First-principles data

* In3Ga2P4As in I-4m2, at 1.5 GPa: B1WC calculated minimum direct energy gap 1.494 eV
* BaBF5 in Pmn21: HSE12 calculated minimum direct energy gap 10.68 eV, median energy of optical transitions 19.79 eV
* C₄H₁₂Si in Pnma, pressurized to 6 GPa: r²SCAN+rVV10 calculated minimum direct energy gap 7.010 eV
* CsAs₄N₃O₆ in P6/mmm: HSE06 hybrid DFT calculated minimum direct energy gap 4.472 eV, orientationally averaged effective hole mass (harmonic average) 2.177 m₀
* MgCd₄Zn₃S₈ in P3m1, uniaxial ε_[0001] = +1.6%, ε_⊥ = 0: DFT (PBEsol) calculated minimum direct energy gap 1.165 eV
* Ca₂Bi₂O₇ in C2/m: HSE06 hybrid DFT calculated minimum direct energy gap 2.630 eV, median energy of optical transitions 7.938 eV
* Ba₂PbWO₆ in C2/m, same cell size and shape as Ba₂CaWO₆: r2SCAN meta-GGA calculated minimum direct energy gap 1.734 eV
* As₂S₂Te in R3m: HSE06+D3(BJ) calculated minimum direct energy gap 1.177 eV